Calculated properties

We ran HSE on the (010) surface of Ba2SeTe (space group Pmmn) (13.5 Å film) and found that its E<sub>vac</sub> − E<sub>CBM</sub> is 2.24 eV.
We ran PBE0 on hafnium titanate (space group I4<sub>1</sub>md, #109) and found that its Debye temperature from elastic constants is 581.0 K.
We ran GGA-PBEsol on a neutral La-site vacancy (V<sub>La</sub>) (next to 1 La, 12 Rh and 3 Sr) in La<sub>3</sub>Rh<sub>8</sub>Sr (space group R3m, #160) (36-atom supercell, referenced to the pure elements) and found that its defect formation enthalpy ΔH<sub>f</sub> is 3.44 eV.
We ran MS1 on a neutral S vacancy (site 4 of 7) in Hf3ZrS7Se (space group Pm) (24-atom cell, from the pure elements) (remark: doubtful: it includes the strain energy of another functional's geometry) and found that its defect formation enthalpy ΔH<sub>f</sub> is 4.07 eV.
When Np2TaRh9 (space group P-3m1) is calculated with LDA, the magnetic moment per atom is 0.23 Bohr magnetons per atom.
We ran GGA-PBEsol on the Al<sub>5</sub>As<sub>3</sub>Sb<sub>2</sub> (010) surface (space group Imm2, #44) (10.4 Å thick film) and found that its ionization potential is 5.06 eV.
We ran r²SCAN on the SSe<sub>3</sub>Zn<sub>4</sub> (11-20) surface (space group P3m1, #156) (5.9 Å thick film) and found that its E<sub>vac</sub> − E<sub>CBM</sub> is 3.33 eV.
We ran HSE on the Ru<sub>2</sub>V<sub>3</sub>W (010) surface (space group Cmmm, #65) (19.1 Å thick film) (remark: doubtful: it includes the strain energy of another functional's geometry) and found that its surface energy per unit area is 3.14 J m⁻².
When NbMo2CrN4 (space group P3m1) is calculated with GGA-PBEsol, the density of electronic states g(E) within roughly 0.4 eV on either side of the Fermi level is 0.504 states/eV per atom.
We ran r²SCAN on Zn on the Sn site (Zn<sub>Sn</sub>) (site 4 of 4) in AgAu<sub>4</sub>Pd<sub>3</sub>Sn<sub>8</sub> (space group P-3m1, #164) (sublattice concentration 1/24) and found that its density of electronic states g(E) within roughly 0.4 eV on either side of the Fermi level is 0.358 states/eV per atom.
We ran LDA on As<sub>5</sub>Bi<sub>3</sub>Se<sub>12</sub> (space group Pm, #6) (remark: doubtful: it includes the strain energy of another functional's geometry) and found that its E<sub>form</sub> is -0.12 eV/atom.
We ran r²SCAN on a neutral Sr-site vacancy (V<sub>Sr</sub>) in As<sub>2</sub>FeO<sub>6</sub>Sr<sub>2</sub> (space group C2/m, #12) (33 atoms/cell) and found that its net magnetic moment of the simulation cell (spin only) is 14 μB and its maximum local spin moment is 4.018 μB.
When Al<sub>4</sub>As<sub>4</sub>GaSb (space group I-4m2, #119) is calculated with r²SCAN, the electron band mass is 0.16 m_0.
We ran r2SCAN+rVV10 on the F<sub>6</sub>MgMn<sub>2</sub> (0001) surface (space group R-3, #148) (10.1 Å thick film) and found that its ionization potential is 6.43 eV.
When a neutral Mg-site vacancy (V<sub>Mg</sub>) in AlCuMg<sub>3</sub>PdY<sub>3</sub> (space group P3, #143) (27-atom supercell, referenced to the pure elements) is calculated with GGA-PBEsol, the defect formation enthalpy ΔH<sub>f</sub> is 1.79 eV.
When a nanosheet of Hf<sub>3</sub>Se<sub>10</sub>Zr<sub>2</sub> is calculated with HSEsol, the ionization potential is 6.04 eV.
When the BaH<sub>4</sub>Ti (11-20) surface (space group R-3m, #166) (6.9 Å thick film) is calculated with HSE (remark: doubtful: it includes the strain energy of another functional's geometry), the surface energy per unit area is -0.23 J m⁻².
We ran r²SCAN on Co<sub>4</sub>FeHf<sub>2</sub>Ni<sub>2</sub> (space group C2, #5) and found that its volumetric mass density is 11.04 g/cm³, its average nearest-neighbor distance is 2.428 angstrom, its lattice parameter along the a axis is 4.675 angstrom, its unit cell dimension b is 8.146 angstrom, its c is 6.305 angstrom and its β angle of the conventional unit cell is 106.4 deg.
We ran r2SCAN+SOC on the BaPt<sub>2</sub>Zn<sub>2</sub> (100) surface (space group I4/mmm, #139) (10.8 Å thick film) (remark: doubtful) and found that its density of electronic states g(E) within roughly 0.2 eV on either side of the Fermi level is 0.363 states/eV per atom.
When Ti on the Bi site (Ti<sub>Bi</sub>) (next to 3 Bi) in sulphotsumoite (Bi<sub>3</sub>STe<sub>2</sub>) (sublattice concentration 1/18) is calculated with PET-OMat-S+D3(BJ) (machine-learned potential), the substitution energy E<sub>sub</sub> is 1.27 eV.
When the MgPt<sub>3</sub> (311) surface (space group Pm-3m, #221) (10.6 Å thick film) is calculated with GGA-PBEsol, the WF is 4.73 eV.
We ran GGA-PBEsol on a neutral La-on-Mg antisite (9-fold site) in Mg4La3Sc (space group P4/mmm) (32-atom cell) and found that its density of electronic states g(E) within roughly 0.4 eV on either side of the Fermi level is 1.077 states/eV per atom.
When Ni on the Si site (Ni<sub>Si</sub>) in magnesium metasilicate post-perovskite (space group Cmcm, #63) (sublattice concentration 1/6) is calculated with HSE, the lattice parameter along the a axis is 2.696 angstrom, the unit cell dimension b is 9.085 angstrom, the c is 6.666 angstrom, the average of the 6 shortest interatomic distances from the doping site is 1.860 angstrom and the volume change per atom is 1.016 %.
We ran SCAN+rVV10 on the (100) surface of NaLiZnO2 (space group C2/m) (10.5 Å film) (remark: doubtful: it includes the strain energy of another functional's geometry) and found that its surface energy per unit area is 0.66 J m⁻².
When a neutral B-site vacancy (V<sub>B</sub>) (next to 6 Ir) in B<sub>4</sub>Ir<sub>3</sub>Pu<sub>2</sub>Rh<sub>3</sub> (space group P6/mmm, #191) (24-atom supercell, referenced to the pure elements) is calculated with HSE (remark: doubtful: it includes the strain energy of another functional's geometry), the defect formation enthalpy ΔH<sub>f</sub> is 0.85 eV.
When Fe6Co4PtNi (space group P4mm) is calculated with HSE, the density of electronic states g(E) within roughly 0.4 eV on either side of the Fermi level is 0.220 states/eV per atom, the spin polarization P close to the Fermi level is -3.52 % and the maximum local spin moment is 3.502 μB.
We ran r²SCAN on the AlGa<sub>2</sub>LaMg (100) surface (space group I-4m2, #119) (10.8 Å thick film) (remark: doubtful) and found that its density of electronic states g(E) within roughly 0.2 eV on either side of the Fermi level is 0.351 states/eV per atom.
We ran GGA-PBEsol on Zn substituting for Pd (site 5 of 5) in MnPd12Au3 (space group P4/mmm) (1 in 24) and found that its density of electronic states g(E) within roughly 0.4 eV on either side of the Fermi level is 1.076 states/eV per atom, its spin polarization P close to the Fermi level is 4.60 % and its maximum local spin moment is 3.900 μB.
We ran AM05 on Bi on the Ag site (Bi<sub>Ag</sub>) in AgCo<sub>2</sub>S<sub>4</sub> (space group I4<sub>1</sub>/amd, #141) (sublattice concentration 1/4) (remark: doubtful: it includes the strain energy of another functional's geometry) and found that its substitution energy E<sub>sub</sub> is 0.65 eV.
We ran rev-vdW-DF2 on Y4AgZn (space group P4/mmm) (remark: doubtful: it includes the strain energy of another functional's geometry) and found that its E<sub>form</sub> is -0.21 eV/atom.
We ran SevenNet-l3i5 (machine-learned potential) on a neutral F interstitial in CaZn3F8 (space group Cm) (36-atom cell, from the pure elements) and found that its defect formation enthalpy ΔH<sub>f</sub> is -0.43 eV.
When neutral antisite Pt on the Pu sublattice (Pt<sub>Pu</sub>) in C15 Pt<sub>2</sub>Pu (Pt-rich environment, 24 atoms per supercell) is calculated with LDA (remark: doubtful: it includes the strain energy of another functional's geometry), the defect formation enthalpy ΔH<sub>f</sub> is -0.56 eV.